Calculated properties

cubic TiZrSrBaO6 [F-43m] / SevenNet-l3i5+D3(BJ) (machine-learned potential) (remark: doubtful: the cell and its end members may not have kept one structure) / enthalpy of mixing ΔH_mix from the Fm-3m end members Ba2ZrTiO6 and Sr2ZrTiO6 4.294 meV per atom